{"compound": "nitrogen substituting for oxygen in amorphous indium gallium zinc oxide (In:Ga:Zn = 1:1:4)", "system": "at an O site with original Zn–O bond lengths of 1.99, 2.03, 2.04 and 2.09 Å", "method": "HSE06 (relaxed in HSE06)", "remark": "a learned potential made the glass; not checked against measurements, and a related check on crystals missed; one site in one model", "transition level below conduction band (+1/0) [eV]": 0.93, "transition level below conduction band (0/-1) [eV]": 1.10, "transition level above valence band (+1/-1) [eV]": 1.41, "transition level above valence band (+1/0) [eV]": 1.49, "transition level above valence band (0/-1) [eV]": 1.32}
{"compound": "interstitial O2 in amorphous In-Zn-O (In:Zn = 1:3)", "system": "void-adjacent site where it sits as triplet O2 in charge state 0, one O not bonded to any metal, the other bonded to Zn at 2.47 Å", "method": "HSE06 hybrid DFT", "remark": "a learned potential made the glass; not checked against measurements, and a related check on crystals missed; one site in one model; includes a lasting rearrangement of the glass", "transition level below conduction band (0/-2) [eV]": 0.35, "transition level below conduction band (-1/-2) [eV]": 0.20}